Calculated properties

compound	case	method	remark	result
adsorbed CH₃C(C)CH on Al/Sc-terminated Al₃Sc(111)	-	rev-vdW-DF2	this method missed its lab check	ΔE_form (ref. CH₄(g) and H₂(g)) 3.99 eV
amorphous 1:1:4 indium-gallium-zinc oxide	O atom (bonded to 4 Zn; 3.80 Å from the defect) at an O vacancy holding two H (charge 0; as two H on metals; the missing O was bonded to 1 Ga and 2 Zn; nearest metals Zn at 1.8 Å, Zn at 1.9 Å, Ga at 2.4 Å, Zn at 3.3 Å and Ga at 3.3 Å)	r²SCAN	such values missed their lab check; a learned potential made the glass; the sign means little, as η is near 1	¹⁷O QCC (C_Q) 2.56 MHz; quadrupolar asymmetry parameter η_Q 0.99
gas-phase protolysis MoH2Cp2 + N2H4 → MoH2(NH2NH)Cp + CpH	-	ωB97X-D3(BJ)	-	ΔS‡ (298 K, 1 bar, singlet path, vs. separated reactants) -164.3 J/(mol K); ZPE(TS) − ΣZPE(isolated reactants) for the singlet path -9.4 kJ mol⁻¹
Si substituting for one Co atom at a depth of 0.9 Å in Co/Si-terminated CoSi(100)	off-site relaxation of Si	RPBE on rescaled rev-vdW-DF2 geometries	the same calculation in rev-vdW-DF2 missed its lab check on pure metals	segregation energy E_seg with respect to the same type of site at a depth of 4.3 Å (negative if this site is favoured) -1.51 eV
amorphous In-Ga-Zn oxide (In:Ga:Zn = 1:3:2)	O atom (bonded to 2 Ga and 1 Zn; 2.93 Å from the defect) at interstitial H (charge -1; as H on metal; nearest metals Ga at 1.5 Å, Zn at 2.6 Å, Ga at 3.0 Å, Ga at 3.0 Å and Ga at 3.1 Å)	LAK on r2SCAN geometries	such values missed their lab check; a learned potential made the glass; usually not the lowest form at this charge	¹⁷O QCC (C_Q) 4.50 MHz
single Na adatom on free-standing monolayer h-BN containing a B monovacancy with its 3 edge atoms substituted by O	adsorption configuration, supercell of 71 atoms excluding the adatom	HSE06+rVV10 on r2SCAN+rVV10 geometries	-	E_HOMO − E_vac (atom side) -2.67 eV; lowest unoccupied molecular orbital (LUMO) energy with respect to the vacuum on the atom's side of the sheet -1.82 eV
pristine p(2×2)-reconstructed Si(100) with buckled dimers	surface Si atom (bonded to H and 3 Si; 0.3 Å below the adsorbate-free surface's top heavy atom) beside reacted EtSH (split into C2H5S (on Si) and H (on Si)), θ = 0.85 nm⁻²	r2SCAN ΔSCF on r2SCAN+rVV10 geometries	its lab check passed, but had no case like this; other products may be lower	Si 2p3/2 XPS peak position on a binding-energy scale zeroed at the adsorbate-free surface's vacuum level and calibrated with one measured line 104.30 eV; Si 2p3/2 chemical shift referenced to the substrate's own Si 2p3/2 line 0.06 eV; initial-state contribution to the substrate-referenced silicon 2p3/2 binding-energy shift -0.18 eV; final-state contribution to the Si 2p3/2 core-level shift relative to the substrate peak 0.24 eV
gaseous ZrCl3(NHMe)⁻	doublet, anion of: trichloro(methylamido)zirconium	ωB97X-D3(BJ)	-	maximum bond angle θ(Cl-Zr-N) 127 degrees
gas-phase reaction BH2(NHMe) → BH2 + NHMe	-	a collision-limit estimate on CCSD(T)//PBE0-D3(BJ)	not checked against measurements	maximum possible log10 k∞ at 200 °C, k∞ in s⁻¹ -43.9; maximum possible log10 k∞ at 300 °C, k∞ in s⁻¹ -32.9; maximum possible log10 k∞ at 400 °C, k∞ in s⁻¹ -25.1
surface reaction CH₃N(CH)NH₂_ads → CH₃NCH_ads + NH₂_ads over Rh(111)	-	harmonic transition-state theory on optB88-vdW//rev-vdW-DF2	the same calculation in rev-vdW-DF2 missed its lab check on barriers	log10 of the rate constant of the forward reaction in s⁻¹ at 200 °C 11.7; log10 of the rate constant of the forward reaction in s⁻¹ at 300 °C 12.0; log10 of the rate constant of the forward reaction in s⁻¹ at 400 °C 12.3; log10 of the backward rate constant in site⁻¹ s⁻¹ at 300 °C and unit coverages -0.8
Al(CH₃)BrCl_ad → Al(CH₃)Br_ad + Cl_ad on Al-terminated γ-TiAl (110)	-	r2SCAN+rVV10//rev-vdW-DF2	the same calculation in rev-vdW-DF2 missed its lab check; the slab's lower magnetic state isn't used	E_TS − E_IS, with the adsorbed reactant as initial state 0.26 eV; saddle-point energy with respect to the gaseous reactant -1.64 eV
gas-phase dissociative ionization e⁻ + PbMe4 → PbMe3 + CH3⁺ + 2 e⁻	-	B2GP-PLYP-D3(BJ)//ωB97X-D3(BJ)	not checked against measurements	thermochemical threshold at 0 K 12.16 eV